| Crystal | Symmetry | Case | Method | Result | measured |
|---|---|---|---|---|---|
| Pt4Te3S | I-42m | - | PBEsol | mean nearest-neighbour (NN) spacing 2.466 Å; a-axis lattice constant 5.363 Å; average bond length from S to its 4 closest atoms 2.409 Å; average bond length from Te to its 4 closest atoms 2.565 Å | - |
| cubic BAs | F-43m | +2.4% biaxial strain in the (110) plane | PBE0@PBE | calculated lowest direct bandgap 4.233 eV | unstrained BAs (F-43m): smallest direct gap 4.12 eV (298 K, ellipsometry) |